| compound | space group | system | functional | result |
|---|---|---|---|---|
| TiAl2Ge | Cmcm | (101) surface | r2SCAN | γ_surf 0.89 J m⁻² |
| beta-PbTeO3 | - | - | derived from HSE06, and from the study of self-trapping (r²SCAN, with the carrier's self-interaction removed) | theoretical bandgap minus the depth of the self-trapped hole (STH) level 2.40 eV |
| Ta2Sr4S9 | P321 | - | r2SCAN | magnetization M 0.00 Bohr magnetons per atom |
| WLiO3 | P21/c | against: TiO2 | G0W0@r²SCAN | one-shot GW band gap 2.04 eV |